When Bi1 Sc1 Zn1 (space group #139) is calculated with DFT-PBEsol, the average DOS within approximately ±0.2 eV of the Fermi level is 0.760 states/eV per atom.
When Co3 Ge2 Se2 (space group #166) (at the lattice parameters of Co3Ge2S2) is calculated with DFT-PBEsol, the average DOS within approximately ±0.2 eV of the Fermi level is 0.642 states/eV per atom.
We ran DFT (r2SCAN) on MgYCu2 (space group P63/mmc) and found that its average DOS within approximately ±0.2 eV of the Fermi level is 0.705 states/eV per atom.
We ran DFT-PBEsol on MgAu5Ag2 (space group I4/mmm) (+1.5% biaxial strain in the (100) plane, other dimensions held) and found that its average DOS within approximately ±0.2 eV of the Fermi level is 0.288 states/eV per atom, its E_strain is 6.488 meV atom⁻¹ and its average of the two in-plane principal stresses (tension taken as positive) is 4.031 GPa.
When Co2 Fe1 Sn1 (space group #123) (ε_biax = +0.8% in the (001) plane) is calculated with DFT (r2SCAN), the average DOS within approximately ±0.2 eV of the Fermi level is 0.226 states/eV per atom, the avg. Fermi velocity v_F is 6.862 10⁵ m/s, the spin polarisation of the electronic states near the Fermi level is 27.82 %, the highest spin moment of any atom is 3.171 Bohr magnetons, the E_strain is 1.226 meV atom⁻¹ and the average of the two in-plane principal stresses (tension taken as positive) is 1.947 GPa.
When NiAs-type IrSn (space group #194) (at 3 gigapascals) is calculated with SG4, the average DOS within approximately ±0.2 eV of the Fermi level is 0.386 states/eV per atom and the avg. Fermi velocity v_F is 7.920 10⁵ m/s.
When C1 Ga1 Hf3 (space group #221) is calculated with DFT (r2SCAN), the average DOS within approximately ±0.2 eV of the Fermi level is 0.434 states/eV per atom, the isotropic shear modulus μ (Hill approximation) is 80.75 GPa, the Young's modulus (Voigt–Reuss–Hill average) is 206.7 GPa, the elastic constant C12 is 79.38 GPa, the elastic constant C44 is 63.28 GPa and the Hill-averaged Poisson ratio is 0.280.
When Br4 In1 O1 W1 (space group #12) is calculated with rev-vdW-DF2, the average DOS within approximately ±0.2 eV of the Fermi level is 0.828 states/eV per atom.